Computed values

## InGaZnO4 in the amorphous state, Ga atom (bonded to 4 O at 1.80 to 1.89 Å) (the higher in coupling of 2 such), sample 7, generated by quenching, no defect introduced
LAK on r2SCAN geometries results
remark: such values missed their lab check; a learned potential made the glass; the sign means little, as η is near 1
NQCC C_Q for Ga-71: 12.7 MHz

## (101)-oriented alpha-cristobalite SiO2 with 4.9 Q3 Si-OH surface sites per nm², band of the Mo-N stretch of NH2 bonded to Mo (mixed with the wag of NH2 bonded to Mo; one mode per cell) at the reacting site after the step O-MoCl4* + NH3 → O-MoCl3(NH2)* + HCl (earlier: MoCl5 binds at O-H and loses Cl as HCl), simulation cell of 1.6 nm²
r2SCAN+rVV10 results
remark: such values missed their lab check in r2SCAN+rVV10; the product may have lower forms
harm. freq.: 673 1/cm